First-principles data

Ca2FeNbO6 (R3)
functional: r2SCAN+U, at 0 K, by one route
spontaneous electric polarisation (P<sub>s</sub>): 39.3 μC/cm2

NbTi<sub>2</sub>BiK<sub>2</sub>O<sub>9</sub> (Pmm2, no. 25)
functional: r2SCAN, at 0 K, by one route
spontaneous electric polarisation (P<sub>s</sub>): 85.5 μC/cm2

NdN (P6<sub>3</sub>mc, no. 186)
functional: r2SCAN, at 0 K, by one route
spontaneous electric polarisation (P<sub>s</sub>): 30.5 μC/cm2

cubic perovskite TiSrO<sub>3</sub>
functional: r2SCAN, at 0 K, by one route
spontaneous electric polarisation (P<sub>s</sub>): 0 μC/cm2